Simulation summary

We ran WC on IrCu [Pm-3m] and found that its density of states within about 0.2 eV of the Fermi level is 1.753 states/eV per atom and its mean Fermi velocity is 3.136 10⁵ m/s.
When PtPd5 [P-6m2] (in the PtAg5 lattice) is calculated with r2SCAN, the density of states within about 0.2 eV of the Fermi level is 2.507 states/eV per atom, the Drude plasma energy (mean over directions) is 5.491 eV, the Drude plasma energy (in the basal plane) is 5.881 eV, the Drude plasma energy (along c) is 4.612 eV, the resistivity times mean free path, ρλ (mean over directions) is 5.300 10⁻¹⁶ Ω m² and the resistivity times mean free path, ρλ (in the basal plane) is 4.371 10⁻¹⁶ Ω m².
We ran LDA on Ag2Ni3As [R-3m] and found that its density of states within about 0.2 eV of the Fermi level is 0.670 states/eV per atom.
We ran r2SCAN on PdCu2Sn4 [R-3m] and found that its density of states within about 0.2 eV of the Fermi level is 0.349 states/eV per atom.
We ran HSE06 on HfPdNi2Ge2 [P4mm] and found that its density of states within about 0.2 eV of the Fermi level is 0.707 states/eV per atom.
When Ti3Ru [Immm] ((001) in-plane biaxial strain of +2%, no out-of-plane cell relaxation) is calculated with r2SCAN, the density of states within about 0.2 eV of the Fermi level is 1.028 states/eV per atom, the mean Fermi velocity is 2.621 10⁵ m/s, the energy relative to the unstrained cell is 13.77 meV/atom and the mean in-plane stress, positive in tension is 6.654 GPa.
When MoSi2-type Au2Al (-1% (001) biaxial strain) is calculated with HSE12, the density of states within about 0.2 eV of the Fermi level is 0.194 states/eV per atom, the mean Fermi velocity is 13.71 10⁵ m/s, the energy relative to the unstrained cell is 1.939 meV/atom and the mean in-plane stress, positive in tension is -1.742 GPa.
We ran PBEsol on YNiB2 [Amm2] (+1.5% [100] uniaxial strain) and found that its density of states within about 0.2 eV of the Fermi level is 0.663 states/eV per atom, its mean Fermi velocity is 2.569 10⁵ m/s, its energy relative to the unstrained cell is 1.516 meV/atom and its uniaxial stress, positive in tension is 2.421 GPa.
We ran PBEsol on MoNi2 [Cmcm] (in the MoRh2 lattice) and found that its density of states within about 0.2 eV of the Fermi level is 0.975 states/eV per atom.
We ran TASK on BaMgInSn2 [I-4m2] and found that its density of states within about 0.2 eV of the Fermi level is 0.335 states/eV per atom.
When Fr2WOCl5 [I4mm] is calculated with HSE06, the density of states within about 0.2 eV of the Fermi level is 0.507 states/eV per atom.
We ran LDA (VWN) on Y2CuSn [P4/mmm] and found that its density of states within about 0.2 eV of the Fermi level is 0.924 states/eV per atom and its mean Fermi velocity is 2.890 10⁵ m/s.
We ran HISS on TiMoN [P4/nmm] and found that its density of states within about 0.2 eV of the Fermi level is 0.341 states/eV per atom.
We ran r2SCAN on MoNi6Al [P4/mmm] and found that its density of states within about 0.2 eV of the Fermi level is 0.756 states/eV per atom.
When AlAu [Cm] is calculated with HSE12s+SOC, the density of states within about 0.2 eV of the Fermi level is 0.218 states/eV per atom.
When CoNi3In4 [Im-3m] is calculated with r2SCAN+rVV10, the density of states within about 0.2 eV of the Fermi level is 0.339 states/eV per atom, the spin polarisation near the Fermi level is -7.27 % and the largest spin moment on one atom is 1.516 μB.
We ran HSE06 on Nb2MoRu [Fm-3m] and found that its density of states within about 0.2 eV of the Fermi level is 0.321 states/eV per atom and its mean Fermi velocity is 4.904 10⁵ m/s.
When Pt7Te [Fm-3m] is calculated with HSE06, the density of states within about 0.2 eV of the Fermi level is 0.995 states/eV per atom.
When WPtS3Se [P3m1] is calculated with PBEsol, the density of states within about 0.2 eV of the Fermi level is 0.156 states/eV per atom.
When Y3PS2 [P-3m1] is calculated with PBEsol+SOC, the density of states within about 0.2 eV of the Fermi level is 0.378 states/eV per atom.
We ran r2SCAN on NiCu4 [I4/m] ((001) in-plane biaxial strain of +2.4%, no out-of-plane cell relaxation) and found that its density of states within about 0.2 eV of the Fermi level is 0.427 states/eV per atom, its energy relative to the unstrained cell is 14.01 meV/atom and its mean in-plane stress, positive in tension is 7.799 GPa.
We ran r2SCAN on Sn3SiGe4 [Cm] (under 0.5 GPa pressure) and found that its density of states within about 0.2 eV of the Fermi level is 0.066 states/eV per atom.
When Al3Pt [Pm-3m] is calculated with WC, the density of states within about 0.2 eV of the Fermi level is 0.437 states/eV per atom and the mean Fermi velocity is 6.778 10⁵ m/s.
We ran BLYP on SnGe [P3m1] and found that its density of states within about 0.2 eV of the Fermi level is 0.184 states/eV per atom.